Calculated properties

Compound & Space group & Theory & Calculated min. direct gap [eV] \\
\hline
CuInTeS & I212121 & HSE06 & 0.81 \\